Simulation summary

With LDA, we obtain for Sb at the Pt position (site 2 of 2) in trigonal ZrTa2Pt2Se10 [No. 156] (1-in-6 replacement) a N(E) within ~0.4 eV of EF of 0.366 states/eV per atom.

With r²SCAN+SOC, we obtain for neutral N in an interstitial position in rhombohedral Zr4C3P [No. 166] (periodic cell with 32 atoms) a N(E) within ~0.4 eV of EF of 0.174 states/eV per atom.

With N12, we obtain for Mg at the Si position in trigonal Co2AlSi2 [No. 164] (8.33% Mg substitution) a N(E) within ~0.4 eV of EF of 0.438 states/eV per atom.

Calculations on Co at the Ni position (site 2 of 2) in rhombohedral TiNi3Si8 [No. 166] (1-in-12 replacement) with r²SCAN+rVV10 yield a N(E) within ~0.4 eV of EF of 0.321 states/eV per atom.

With rMS-RPBEl, we obtain for cubic IrPt7 [No. 225] a N(E) within ~0.4 eV of EF of 1.473 states/eV per atom.

Calculations on a neutral O interstitial in FeIrGa [P-62m] (27-atom cell) with r2SCAN yield a N(E) within ~0.4 eV of EF of 0.399 states/eV per atom, a spin polarisation of the electronic states near the Fermi level of -20.97 %, a M_tot per cell of 31.01 μB and a largest on-site spin moment of 3.259 μB.

With HSE06, we obtain for the neutral Ba self-interstitial in tetragonal BaSr3Pd [No. 107] (periodic cell with 25 atoms) a N(E) within ~0.4 eV of EF of 0.716 states/eV per atom.

With r2SCAN, we obtain for a neutral Au-on-In antisite in cubic CaAu2In [No. 225] (periodic cell with 32 atoms) a N(E) within ~0.4 eV of EF of 0.343 states/eV per atom.

Calculations on Bi substituting for Zr in ZrWMo2S8 [P3m1] (1 in 4) with LDA yield a N(E) within ~0.4 eV of EF of 0.157 states/eV per atom.

Calculations on Ba at the Sr position in monoclinic SrYNi2Ge4 [No. 5] (1-in-4 replacement) with r2SCAN yield a N(E) within ~0.4 eV of EF of 0.405 states/eV per atom.

Calculations on neutral H in an interstitial position in hexagonal MgAuIn [No. 189] (periodic cell with 27 atoms) with OFR2 yield a N(E) within ~0.4 eV of EF of 0.312 states/eV per atom.

Calculations on triclinic Sr3Mg3Sn2O [No. 1] with vdW-DF-cx yield a N(E) within ~0.4 eV of EF of 0.286 states/eV per atom.

With rev-vdW-DF2, we obtain for Ge10Si5C [P1] a N(E) within ~0.4 eV of EF of 0.059 states/eV per atom.

With HSE06, we obtain for a neutral S-on-Tl antisite in tetragonal Fe2TlS2 [No. 139] (periodic cell with 25 atoms) a N(E) within ~0.4 eV of EF of 0.204 states/eV per atom.

With PBEsol, we obtain for a neutral Sn-on-Zn antisite in La5Zn2Sn [I4/mcm] (32-atom cell) a N(E) within ~0.4 eV of EF of 1.209 states/eV per atom.

With rev-vdW-DF2, we obtain for a neutral W vacancy (next to 4 Ti and 4 W) in trigonal TiTaW2 [No. 164] (periodic cell with 36 atoms) a N(E) within ~0.4 eV of EF of 1.074 states/eV per atom.

Calculations on N at the C position (site 4 of 5) in rhombohedral ordered Ta0.75Nb0.25C [No. 166] (12.5% N substitution) with HSE06 yield a N(E) within ~0.4 eV of EF of 0.276 states/eV per atom.

Calculations on Ta2MoCo8Ni [P3m1] with PBEsol yield a N(E) within ~0.4 eV of EF of 1.340 states/eV per atom, a spin polarisation of the electronic states near the Fermi level of -17.44 % and a largest on-site spin moment of 1.016 μB.

With PBEsol, we obtain for a neutral Ru-on-Ti antisite in cubic TiMnRuSi [No. 216] (periodic cell with 32 atoms) a N(E) within ~0.4 eV of EF of 0.810 states/eV per atom, a spin polarisation of the electronic states near the Fermi level of -37.86 %, a M_tot per cell of 6.839 μB and a largest on-site spin moment of 1.136 μB.

Calculations on monoclinic NbVS5 [No. 11] with rVV10 yield a N(E) within ~0.4 eV of EF of 0.440 states/eV per atom.

Calculations on Hg at the Zn position in tetragonal AuCu4Zn4 [No. 139] (1-in-12 replacement) with r2SCAN yield a N(E) within ~0.4 eV of EF of 0.279 states/eV per atom.

Calculations on Si substituting for Bi in FeBi2O6 [P42/mnm] (1 in 8) with r2SCAN yield a N(E) within ~0.4 eV of EF of 0.134 states/eV per atom, a spin polarisation of the electronic states near the Fermi level of -15.56 %, a M_tot per cell of 16.24 μB and a largest on-site spin moment of 3.959 μB.

Calculations on W substituting for Ru in RuO2 [Pa-3] (1 in 8) with HISS yield a N(E) within ~0.4 eV of EF of 0.296 states/eV per atom.

With MS2, we obtain for orthorhombic TaNb2W5 [No. 63] a N(E) within ~0.4 eV of EF of 0.523 states/eV per atom.